First-principles data

* pair of bare Ru(0001) and, as its reference, amorphous SiO₂ with 4.1 OH/nm², initial uptake of RuO4 after the inhibitor thiophene (100 Pa; a layer with a one-molecule gap in each cell wherever it stays), precursor partial pressure 10 Pa: transition-state theory on rev-vdW-DF2//r²SCAN+rVV10 (no better than guessing on published processes) (remark: this method missed its lab check on sticking probabilities; first steps on ideal surfaces, not a film's selectivity; one patch of a glass that a learned potential made; the limits are for a further step that takes 1 s or no time; the slab has a lower form; this approach missed its lab check on selectivity; uptake on Ru(0001) may be too high) lower bound on the base-10 logarithm of the uptake rate on Ru(0001) relative to SiO₂ at 150 °C 12.2, lower bound on the base-10 logarithm of the uptake rate on Ru(0001) relative to SiO₂ at 250 °C 10.7, lower bound on the base-10 logarithm of the uptake rate on Ru(0001) relative to SiO₂ at 350 °C 9.6, upper limit of log10(R_Ru(0001)/R_SiO₂) for uptake at 150 °C 24.7, upper limit of log10(R_Ru(0001)/R_SiO₂) for uptake at 250 °C 23.1, upper limit of log10(R_Ru(0001)/R_SiO₂) for uptake at 350 °C 21.9